Simulation summary

SbB₃N₄ (Cm) was studied in PET-OMat-S (machine-learned potential), where its lowest optical phonon at the zone centre (negative if imaginary) equals 154.2 cm⁻¹.